SevenNet-0 (machine-learned potential) gives Lu2S2O6ClF in Pm a G_VRH of 19.46 GPa, a Young's modulus (Voigt–Reuss–Hill average) of 50.89 GPa, a max. Γ phonon freq. (computed cell) of 928.4 cm^-1, a Poisson's ratio (Voigt–Reuss–Hill average) of 0.307, a longitudinal acoustic velocity (polycrystalline average) of 3.995 km/s and a polycrystalline transverse sound velocity of 2.107 km/s.
DFT-PBEsol gives BaSr2As2 in P-3m1 a G_VRH of 15.28 GPa, a Young's modulus (Voigt–Reuss–Hill average) of 39.42 GPa, a stiffness matrix element C11 of 59.40 GPa, a stiffness matrix element C12 of 28.67 GPa, a stiffness matrix element C13 of 26.26 GPa and a stiffness matrix element C44 of 26.59 GPa.
PET-MAD-S 1.6 (machine-learned potential) gives Zr4SiGe7 in Cm a G_VRH of 70.48 GPa, a Young's modulus (Voigt–Reuss–Hill average) of 172.7 GPa, a max. Γ phonon freq. (computed cell) of 260.0 cm^-1, an alloy formation enthalpy from the Cmcm parent compounds ZrSi2 and ZrGe2 of 7.078 meV atom⁻¹, a Poisson's ratio (Voigt–Reuss–Hill average) of 0.225 and a longitudinal acoustic velocity (polycrystalline average) of 5.380 km/s.
MACE-MPA-0 (machine-learned potential) predicts that YWO4 in C2/c has a G_VRH of 63.24 GPa, a Young's modulus (Voigt–Reuss–Hill average) of 165.5 GPa, a Poisson's ratio (Voigt–Reuss–Hill average) of 0.309, a longitudinal acoustic velocity (polycrystalline average) of 5.576 km/s, a polycrystalline transverse sound velocity of 2.933 km/s and a Debye temperature from elastic wave velocities of 418.8 K.